Computed values

Compound & Symmetry & Theory & ΔE$_{f}$ [eV/atom] \\
\hline
NbMn$_{4}$Ru & F$\bar{4}$3m & r2SCAN meta-GGA & 0.03 \\
C$_{10}$H$_{8}$I$_{3}$InO$_{2}$ & P$\bar{1}$ & r²SCAN+rVV10 & -0.20 \\
ordered LaPt$_{2}$Ge$_{1.5}$Si$_{0.5}$ & P$\bar{4}$m2 & r2SCAN meta-GGA & -1.07 \\
Ti4CON2 & P2/m & r2SCAN meta-GGA & -1.94 \\
Na$_{2}$VPN$_{4}$ & I$\bar{4}$ & r2SCAN meta-GGA & -0.85 \\
SrMn4S8 & R-3m & r2SCAN meta-GGA & -1.06 \\
MgPtZn & Imma & r2SCAN meta-GGA & -0.68 \\
ScInGe & Cmcm & r2SCAN meta-GGA & -0.46 \\
Pb2TeS & R-3m & r²SCAN+rVV10 & -0.56 \\
Pd$_{4}$PtCu$_{7}$ & P$\bar{3}$m1 & r2SCAN meta-GGA & -0.08 \\
ordered SnSe$_{0.8}$S$_{0.2}$ & C2/m & r²SCAN+rVV10 & -0.43 \\
Zr2Rh3Si4 & Cmce & r2SCAN meta-GGA & -1.00 \\
TaCuGaAl & Pmmm & r2SCAN meta-GGA & -0.25 \\
ordered RbGa$_{0.5}$Al$_{0.5}$S$_{2}$ & Fddd & r²SCAN+rVV10 & -1.35 \\
YbFe$_{6}$Ge$_{6}$ & P6/mmm & r2SCAN meta-GGA & -0.20 \\
Ca$_{4}$BiI$_{5}$ & C2/m & r²SCAN+rVV10 & -1.67 \\
Ta$_{3}$Rh$_{3}$Pd$_{2}$ & Pmmm & r2SCAN meta-GGA & -0.45 \\
Mg$_{6}$Ir$_{5}$Zn & Cmmm & r2SCAN meta-GGA & -0.33 \\
CsNaPtF$_{6}$ & P312 & r2SCAN meta-GGA & -2.33 \\
Tl$_{3}$Mg$_{2}$ZnF$_{9}$ & P$\bar{3}$m1 & r2SCAN meta-GGA & -2.83 \\
C7H8CuIN2O2 & P-1 & r²SCAN+rVV10 & -0.27 \\
HfZr$_{2}$Cu & P4/mmm & r2SCAN meta-GGA & -0.08 \\
PdGa6 & Cmcm & r2SCAN meta-GGA & -0.14 \\
BaScAs & P4/nmm & r²SCAN+rVV10 & -1.11 \\